DFT results

CaPdGe (space group P21/c), (010) surface, 11.4 Å film by PET-MAD-S 1.6 (machine-learned potential) → surface formation energy 1.1 J/m²
C5 Hf2 Ti6 (space group Cm), V(Ti)⁰ (site 3 of 4), 26-atom supercell, elemental reference states by DFT (r2SCAN) → defect formation energy 6.0 eV
Al1 Au1 Ca1 Mg1 (001) surface (space group C2/m), 7.6 Å thick film by optPBE-vdW → calculated E_gap 0.0 eV
Fe4 Pd3 Pt2 (100) surface (space group C2/m), 12.0 Å thick film by DFT (PBEsol) → density of states within about 0.2 eV of the Fermi energy 0.964 states/eV per atom, max. atomic spin moment ms 3.162 Bohr magnetons
Bi1 Ni2 Sc4 Zr1 (space group Fmmm), Pb(Bi), sublattice concentration 1/4 by hybrid DFT (HSE06) → density of states within about 0.4 eV of the Fermi energy 0.651 states/eV per atom
Ge1 Hf1 Nb2, thin (001)-oriented layer, ~8 Å thick, indexed on the ordered crystal's axes, outermost Nb replaced by V by HSE12s → work function 4.1 eV
Ge11 Sn1 (space group C2), In(Ge) (site 4 of 6), sublattice concentration 1/22 by DFT (PBEsol) → substitution energy E_sub 0.5 eV
C1 N2 Ta2 W1 (space group P3m1), V(N)⁰ (next to 6 Ta), 24 atoms per supercell by r2SCAN+rVV10 → density of states within about 0.4 eV of the Fermi energy 0.228 states/eV per atom
mitrofanovite Pt₃Te₄, Zr(Pt) (next to 3 Pt and 3 Te), sublattice concentration 1/12 by r2SCAN+SOC → density of states within about 0.4 eV of the Fermi energy 0.366 states/eV per atom
B1 C3 Sc3 (space group P4/mmm) by r2SCAN+rVV10 → V/N 12 Å³/atom
Mo1 S2 Se2 W1 (space group P6̄m2), Oᵢ⁰, 36-atom supercell, elemental reference states by optB88-vdW (remark: doubtful: it includes the strain energy of another functional's geometry) → defect formation energy -0.6 eV
Cu2 Ge2 Ni3 (space group R3̄m), Hᵢ⁰, 28-atom supercell, elemental reference states by AM05 (remark: doubtful: it includes the strain energy of another functional's geometry) → defect formation energy 0.3 eV
Co1 Ni2 (space group Immm), Ni(Co)⁰, 27-atom supercell, Ni-rich conditions by MACE-MPA-0 (machine-learned potential) → defect formation energy 0.0 eV
Se5 Si1 Y5 (100) surface (space group C2/m), 18.2 Å thick film by DFT (r2SCAN) → mean nearest-neighbor separation 2.827 Å, film thickness measured between the outermost atomic centers 16.74 Å, min. internuclear distance 2.734 Å
Ce1 Ru1 Sn1 (010) surface (space group C2/m), 9.5 Å thick film by GAM (remark: doubtful: it includes the strain energy of another functional's geometry) → surface formation energy 0.9 J/m²
MgZn3SSe3 (space group Cm), (010) surface, 4.0 Å film by DFT (PBEsol) → electron affinity 3.3 eV
Ba4 In2 Se7 Te1 (space group P1) by PET-OMAD-S (machine-learned potential) (remark: doubtful: the cell and its end members may not have kept one structure) → formation energy referenced to the P21/m phases of Ba₂InTe₄ and Ba₂InSe₄ -3.320 meV per atom
NiAs-type AlAs (space group P63/mmc), Br substituting for As, 1 in 24 by PET-MAD-S 1.6 (machine-learned potential) → substitution energy E_sub -0.6 eV
wolframite-type MgMoO₄, Zr(Mo), 25% Zr doping by HLE17 → net μ_spin per cell 2 Bohr magnetons, max. atomic spin moment ms 0.737 Bohr magnetons
C1 N3 Nb3 Ti1 (112̄0) surface (space group R3m), 7.7 Å thick film by DFT (r2SCAN) (remark: doubtful: it includes the strain energy of another functional's geometry) → surface formation energy 2.6 J/m²
Mn5 Nb1 V4 (101) surface (space group P4/mmm), 11.3 Å thick film by vdW-DF3-opt2 (remark: doubtful: it includes the strain energy of another functional's geometry) → surface formation energy 3.6 J/m²
Rh4 Ru1 (space group I4/m) by hybrid DFT (HSE06) → density of states within about 0.2 eV of the Fermi energy 0.941 states/eV per atom
Fe2 Nb8 Pd1 Sb4 (space group C2), Ti(Nb), sublattice concentration 1/16 by hybrid DFT (HSE06) → substitution energy E_sub -0.4 eV
Nb3 Te4 (space group P6₃/m), S(Te) (6-fold site), sublattice concentration 1/16 by DFT (PBEsol) → density of states within about 0.4 eV of the Fermi energy 0.424 states/eV per atom
Cu1 Fe1 Pt6 (space group Fm3̄m), V(Fe)⁰, 32 atoms per supercell by hybrid DFT (HSE06) (remark: not the ground state) → density of states within about 0.4 eV of the Fermi energy 0.612 states/eV per atom, spin polarization around the Fermi energy -4.06 %, max. atomic spin moment ms 3.781 Bohr magnetons
C6 Cr1 Ta3 Ti2 (space group P1̄), Si(C) (next to 2 Cr, 3 Ta and 1 Ti), sublattice concentration 1/12 by hybrid DFT (HSE06) → density of states within about 0.4 eV of the Fermi energy 0.234 states/eV per atom, spin polarization around the Fermi energy -5.29 %, net μ_spin per cell 1.561 Bohr magnetons, max. atomic spin moment ms 1.157 Bohr magnetons
Hf1 S3 (space group P2₁/m), Pb(S) (site 2 of 3), sublattice concentration 1/24 by vdW-DF → calculated energy gap between occupied and unoccupied states 0.000 eV
Al2 S4 Sr1 (space group Cccm) by DFT (PBEsol) → calculated maximum gap around the Fermi energy 3.802 eV, calculated energy gap between occupied and unoccupied states 3.802 eV
RbLiTeCl6 (space group P312) by PET-OMat-S (machine-learned potential) → bulk modulus B0 12 GPa
Ag1 B1 C4 N4 (space group P4̄3m), Cr(B), sublattice concentration 1/4 by WC (remark: doubtful: it includes the strain energy of another functional's geometry) → substitution energy E_sub 3.6 eV
Mo1 Pt2 Si3 (space group Pmc2₁) by DFT (PBEsol) → density of states within about 0.4 eV of the Fermi energy 0.214 states/eV per atom
Pt1 S7 Sn2 Te1 V1 (space group Cm) by LAK (remark: doubtful: it includes the strain energy of another functional's geometry) → formation energy referenced to the R3m phases of Sn₃PtS₇Te and V₃PtS₇Te 31.54 meV per atom